Relaxed structures from a DFT study of gaseous Mg(EtCp)(OH); name: (ethylcyclopentadienyl)(hydroxo)magnesium

They can include metastable forms and fragments. An ion may have rearranged or come apart. Learned potentials proposed many of the starting structures.

The neutral form of Mg(EtCp)(OH) (7 C, 10 H, 1 Mg and 1 O atoms, singlet), relaxed in ωB97X-D3(BJ):
19
pbc="F F F"
Mg -0.736 -0.329 -1.361
C -1.139 -0.191 0.89
C 0.269 -0.322 0.71
C 1.317 0.701 1.077
C 1.135 2.042 0.357
C 0.502 -1.589 0.104
C -0.753 -2.242 -0.081
C -1.767 -1.377 0.408
H -1.648 0.657 1.351
H 2.311 0.286 0.843
H 1.301 0.864 2.168
H 1.176 1.915 -0.739
H 0.162 2.497 0.603
H 1.92 2.761 0.638
H 1.482 -1.998 -0.147
H -0.903 -3.239 -0.497
H -2.837 -1.592 0.435
O -0.754 0.512 -2.931
H -1.04 0.643 -3.829

The cation of Mg(EtCp)(OH) (7 C, 10 H, 1 Mg and 1 O atoms, charge +1, doublet), relaxed in ωB97X-D3(BJ):
19
pbc="F F F"
Mg -0.674 0.013 -1.275
C -1.201 -0.275 1.055
C 0.243 -0.342 0.906
C 1.203 0.738 1.255
C 1.266 1.706 0.048
C 0.55 -1.521 0.108
C -0.636 -2.184 -0.145
C -1.743 -1.397 0.454
H -1.742 0.494 1.61
H 2.201 0.32 1.451
H 0.867 1.279 2.151
H 1.636 1.205 -0.866
H 0.286 2.176 -0.157
H 1.965 2.532 0.246
H 1.554 -1.85 -0.167
H -0.756 -3.135 -0.669
H -2.797 -1.682 0.432
O -1.001 0.784 -2.791
H -1.221 1.138 -3.646

The anion of Mg(EtCp)(OH) (7 C, 10 H, 1 Mg and 1 O atoms, charge -1, doublet), relaxed in ωB97X-D3(BJ):
19
pbc="F F F"
Mg -0.584 -1.016 -1.535
C -1.292 0.102 0.497
C 0.087 -0.202 0.646
C 1.233 0.776 0.755
C 0.978 2.12 0.07
C 0.205 -1.617 0.675
C -1.096 -2.184 0.566
C -2.022 -1.121 0.453
H -1.722 1.103 0.423
H 2.128 0.313 0.307
H 1.47 0.942 1.824
H 0.778 1.955 -1.001
H 0.115 2.641 0.518
H 1.854 2.784 0.169
H 1.143 -2.17 0.769
H -1.333 -3.248 0.534
H -3.101 -1.219 0.325
O 0.573 0.098 -2.524
H 0.586 -0.061 -3.472
